First-principles data

At the PBEsol ΔSCF on r²SCAN+rVV10 geometries level, a Hf atom (in C12H15HfO; bonded to O and 10 C, and to O of the surface) of the adsorbed product of the step O-Hf(MeCp)2(OMe)* + H2O → O-Hf(MeCp)2(OH)* + MeOH (earlier: Hf(MeCp)2Me(OMe) binds at O-H and loses Me as CH4) on OH-terminated m-HfO2(-111) (terminal OH: 2.3 nm⁻², bridging OH: 2.3 nm⁻²) (0.76 nm⁻² coverage) (remark: its lab check passed, but had no case like this; the product may have lower forms; less sure for a transition metal in a compound) shows a core-level Hf 4f7/2 binding-energy shift (relative to the substrate's own line) of 0.03 eV.

According to HSE06 ΔSCF on r²SCAN+rVV10 geometries, a Hf atom (in C3H10HfNO2; bonded to 2 O and N, and to 2 O of the surface) of the adsorbed product of the step O-Hf(NEtMe)2(OH)* + H2O → O-Hf(NEtMe)(OH)2* + HNEtMe (earlier: Hf(NEtMe)4 binds at O-H and loses NEtMe as HNEtMe, then H2O replaces the grafted group's NEtMe with OH, releasing HNEtMe) on silanol-terminated SiO2 (α-cristobalite, (101) face) with 4.9 single ≡Si–OH sites per nm² (0.61 nm⁻² coverage) (remark: not checked against measurements; the product may have lower forms; less sure for a transition metal in a compound) has a core-level Hf 4f7/2 binding-energy shift (relative to Hf bonded to 4 N in gaseous Hf(NEtMe)4) of 2.05 eV.

At the PBEsol ΔSCF on r²SCAN+rVV10 geometries level, a Hf atom (bonded to 10 C and 2 Cl, and to O of the surface) of intact adsorbed HfCp2Cl2 on Ru(0001), with a quarter layer of O in hcp hollows (2×2) (coverage 0.99 per nm²) (remark: not checked against measurements; less sure for a transition metal in a compound) shows a core-level Hf 4f7/2 binding-energy shift (relative to Hf bonded to 2 Cl and 10 C in gaseous HfCp2Cl2, after adding the adsorbate-free surface's work function) of -0.46 eV.

According to PBEsol ΔSCF on r²SCAN+rVV10 geometries, a Hf atom (bonded to 4 Cl, and to N of the surface) of intact adsorbed HfCl4 on bare TiN(100) (coverage 0.86 per nm²) (remark: not checked against measurements; less sure for a transition metal in a compound) has a core-level Hf 4f7/2 binding-energy shift (relative to Hf bonded to 4 Cl in gaseous HfCl4, after adding the adsorbate-free surface's work function) of -5.24 eV.

According to HSE06 ΔSCF on r²SCAN+rVV10 geometries, a Hf atom (bonded to 4 Cl, and to 3 N of the surface) of intact adsorbed HfCl4 on bare β-Si3N4(0001) (coverage 0.67 per nm²) (remark: not checked against measurements; the surface is metastable, as it has a lower form; partly dissociated, with a bond stretched by over 18%; less sure, as electrons probably drifted into a level that the hole pulls down; less sure for a transition metal in a compound) has a core-level Hf 4f7/2 binding-energy shift (relative to Hf bonded to 4 Cl in gaseous HfCl4) of -1.72 eV.

According to r²SCAN ΔSCF on r²SCAN+rVV10 geometries, a Hf atom (bonded to 4 Cl, and to 2 Ir of the surface) of intact adsorbed HfCl4 on bare Ir(111) slab (0.98 nm⁻² coverage) (remark: not checked against measurements; less sure for a transition metal in a compound) has a core-level Hf 4f7/2 binding-energy shift (relative to Hf bonded to 4 Cl in gaseous HfCl4, after adding the adsorbate-free surface's work function) of -3.02 eV, an initial-state part of the Hf 4f7/2 shift (relative to Hf bonded to 4 Cl in gaseous HfCl4, after adding the adsorbate-free surface's work function) of -0.28 eV and a final-state (screening) part of the Hf 4f7/2 shift (relative to Hf bonded to 4 Cl in gaseous HfCl4, after adding the adsorbate-free surface's work function) of -2.74 eV.

According to PBEsol ΔSCF on r²SCAN+rVV10 geometries, a Hf atom (in C9H24HfN3; bonded to 3 N, and to Si of the surface) of the adsorbed product of the step Si-H* + Hf(NEtMe)4 → Si-Hf(NEtMe)3* + HNEtMe on Si(111) with a full monolayer of H, one bound to each top Si atom (0.87 nm⁻² coverage) (remark: not checked against measurements; the product may have lower forms; less sure for a transition metal in a compound) has a core-level Hf 4f7/2 binding-energy shift (relative to Hf bonded to 4 N in gaseous Hf(NEtMe)4) of 0.18 eV.

According to r²SCAN ΔSCF on r²SCAN+rVV10 geometries, a Hf atom (in Cl3Hf; bonded to 3 Cl, and to Cu of the surface) of the adsorbed product of the step HfCl4 → HfCl3* + Cl* on bare Cu(111) slab (1.14 nm⁻² coverage) (remark: not checked against measurements; the product may have lower forms; less sure for a transition metal in a compound) has a core-level Hf 4f7/2 binding-energy shift (relative to Hf bonded to 4 Cl in gaseous HfCl4, after adding the adsorbate-free surface's work function) of -3.33 eV, an initial-state part of the Hf 4f7/2 shift (relative to Hf bonded to 4 Cl in gaseous HfCl4, after adding the adsorbate-free surface's work function) of -0.38 eV and a final-state (screening) part of the Hf 4f7/2 shift (relative to Hf bonded to 4 Cl in gaseous HfCl4, after adding the adsorbate-free surface's work function) of -2.95 eV.

At the PBEsol ΔSCF on r²SCAN+rVV10 geometries level, a Hf atom (in C6H18HfN3; bonded to 3 N, and to 2 W of the surface) of the adsorbed product of the step Hf(NMe2)4 → Hf(NMe2)3* + NMe2* on bare W(110) slab (0.88 nm⁻² coverage) (remark: not checked against measurements; the product may have lower forms; less sure for a transition metal in a compound) shows a core-level Hf 4f7/2 binding-energy shift (relative to Hf bonded to 4 N in gaseous Hf(NMe2)4, after adding the adsorbate-free surface's work function) of -0.30 eV.

According to HSE06 ΔSCF on r²SCAN+rVV10 geometries, a Hf atom (bonded to 4 N, and to 2 O of the surface) of intact adsorbed Hf(NMe2)4 on ZrO2(-111) (monoclinic, clean surface) (0.75 nm⁻² coverage) (remark: not checked against measurements; less sure for a transition metal in a compound) has a core-level Hf 4f7/2 binding-energy shift (relative to Hf bonded to 4 N in gaseous Hf(NMe2)4) of 0.21 eV.

According to r²SCAN ΔSCF on r²SCAN+rVV10 geometries, a Hf atom (bonded to 4 Cl and H) of intact adsorbed HfCl4 on (100)-oriented Si0.5Ge0.5 in the 2×1 dimer reconstruction with one chemisorbed H at every dimer atom (0.82 nm⁻² coverage) (remark: not checked against measurements; one random arrangement of the alloy; less sure, as electrons probably drifted into a level that the hole pulls down; less sure for a transition metal in a compound) has a core-level Hf 4f7/2 binding-energy shift (relative to Hf bonded to 4 Cl in gaseous HfCl4) of -1.94 eV and a final-state (screening) part of the Hf 4f7/2 shift (relative to Hf bonded to 4 Cl in gaseous HfCl4) of -1.58 eV.

According to HSE06 ΔSCF on r²SCAN+rVV10 geometries, a Hf atom (in C6H18HfN3; bonded to 3 N, and to 3 O of the surface) of the adsorbed product of the step Hf(NMe2)4 → Hf(NMe2)3* + NMe2* on pristine (101) facet of anatase TiO2 (0.86 nm⁻² coverage) (remark: not checked against measurements; the product may have lower forms; less sure for a transition metal in a compound) has a core-level Hf 4f7/2 binding-energy shift (relative to Hf bonded to 4 N in gaseous Hf(NMe2)4) of 1.59 eV.

At the r²SCAN ΔSCF on r²SCAN+rVV10 geometries level, a Hf atom (bonded to 4 O, and to 2 O of the surface) of intact adsorbed Hf(OMe)4 on Mo(110), with half a layer of O in threefold hollows (2×1) (coverage 0.89 per nm²) (remark: not checked against measurements; less sure for a transition metal in a compound) shows a core-level Hf 4f7/2 binding-energy shift (relative to Hf bonded to 4 O in gaseous Hf(OMe)4, after adding the adsorbate-free surface's work function) of -0.17 eV, an initial-state part of the Hf 4f7/2 shift (relative to Hf bonded to 4 O in gaseous Hf(OMe)4, after adding the adsorbate-free surface's work function) of 1.72 eV and a final-state (screening) part of the Hf 4f7/2 shift (relative to Hf bonded to 4 O in gaseous Hf(OMe)4, after adding the adsorbate-free surface's work function) of -1.89 eV.

According to PBEsol ΔSCF on r²SCAN+rVV10 geometries, a Hf atom (bonded to 4 Cl, and to 3 O of the surface) of intact adsorbed HfCl4 on MgO(111) after surface hydroxylation, with 13.1 OH/nm² in bridging positions (1.09 nm⁻² coverage) (remark: not checked against measurements; less sure for a transition metal in a compound) has a core-level Hf 4f7/2 binding-energy shift (relative to Hf bonded to 4 Cl in gaseous HfCl4) of -4.43 eV.

According to HSE06 ΔSCF on r²SCAN+rVV10 geometries, a Hf atom (in C6H18HfN3; bonded to 3 N, and to 3 O of the surface) of the adsorbed product of the step O-H* + Hf(NMe2)4 → O-Hf(NMe2)3* + HNMe2 on 4H-SiC(0001) surface functionalized with one OH at each top-layer Si site (1.02 nm⁻² coverage) (remark: not checked against measurements; an idealized termination; the product may have lower forms; less sure for a transition metal in a compound) has a core-level Hf 4f7/2 binding-energy shift (relative to Hf bonded to 4 N in gaseous Hf(NMe2)4) of 0.20 eV.

At the PBEsol ΔSCF on r²SCAN+rVV10 geometries level, a Hf atom (bonded to 4 Cl, and to 2 O of the surface) of intact adsorbed HfCl4 on a-InGaZnO4 functionalized with OH at 6.9 groups/nm² (0.86 nm⁻² coverage) (remark: not checked against measurements; one small patch, and a learned potential made the glass; the surface is metastable, as it has a lower form; a bond of the surface opens; less sure for a transition metal in a compound) shows a core-level Hf 4f7/2 binding-energy shift (relative to Hf bonded to 4 Cl in gaseous HfCl4) of -3.04 eV.

At the r²SCAN ΔSCF on r²SCAN+rVV10 geometries level, a Hf atom (bonded to 4 Cl, and to 2 F of the surface) of intact adsorbed HfCl4 on AlN(0001), with three F for every four top Al atoms (coverage 1.00 per nm²) (remark: not checked against measurements; the slab has an unscreened polarization field; a bond of the surface opens; less sure for a transition metal in a compound) shows a core-level Hf 4f7/2 binding-energy shift (relative to Hf bonded to 4 Cl in gaseous HfCl4) of -0.29 eV, an initial-state part of the Hf 4f7/2 shift (relative to Hf bonded to 4 Cl in gaseous HfCl4) of 0.73 eV and a final-state (screening) part of the Hf 4f7/2 shift (relative to Hf bonded to 4 Cl in gaseous HfCl4) of -1.02 eV.

At the r²SCAN ΔSCF on r²SCAN+rVV10 geometries level, a Hf atom (bonded to 4 O, and to 3 O of the surface) of intact adsorbed Hf(OMe)4 on amorphous Al2O3 with 7.2 OH per nm² (coverage 0.90 per nm²) (remark: not checked against measurements; one small patch, and a learned potential made the glass; the surface is metastable, as it has a lower form; partly dissociated, with a bond stretched by over 18%; a bond of the surface opens; less sure for a transition metal in a compound) shows a core-level Hf 4f7/2 binding-energy shift (relative to Hf bonded to 4 O in gaseous Hf(OMe)4) of 0.17 eV, an initial-state part of the Hf 4f7/2 shift (relative to Hf bonded to 4 O in gaseous Hf(OMe)4) of 1.22 eV and a final-state (screening) part of the Hf 4f7/2 shift (relative to Hf bonded to 4 O in gaseous Hf(OMe)4) of -1.05 eV.